{"formula": "wurtzite gallium nitride", "sg": "#186", "case": "B–Zn defect pair (B_Ga–Zn_Ga), charge 0, spin 1/2, about C1 symmetry, nucleus: Ga with 4 N at 1.92 to 1.94 Å, 1.94 Å from the atom with the most spin", "xc": "hybrid DFT (HSE06)", "remark": "the isotropic part lacks core polarization", "⁶⁹Ga isotropic hyperfine coupling [MHz]": -95.0, "anisotropic part (A∥ − a_iso)/2 of the ⁶⁹Ga hyperfine interaction [MHz]": 3.20}